DFT results

compound & system & theory & remark & onset of the O K-edge absorption (where the cross-section reaches 0.25 Mb) [eV] & centroid of the O K-edge absorption (over 528 to 548 eV) [eV] & peak energy of the O K-edge absorption (1st of 4 peaks) [eV] & peak energy of the O K-edge absorption (2nd of 4 peaks) [eV] & peak energy of the O K-edge absorption (3rd of 4 peaks) [eV] & peak energy of the O K-edge absorption (4th of 4 peaks) [eV] \\
\hline
InGaZnO$_{4}$ (amorphous) & O atom (neighbours Ga at 1.83 Å (which has 4 O), Zn at 1.95 Å (4 O), In at 2.06 Å (5 O); 2.53 Å from the defect) at an O vacancy (charge 0; the missing O was bonded to 1 In and 2 Zn; nearest metals Zn at 1.9 Å, In at 1.9 Å, Zn at 2.3 Å, Ga at 2.8 Å and Ga at 3.0 Å), 1 eV broadening, energy scale calibrated to ZnO's measured peak & LAK with a full core hole on r2SCAN geometries & such values missed their lab check; a learned potential made the glass & 531.45 & 538.33 & 533.3 & 535.5 & 538.0 & 546.5 \\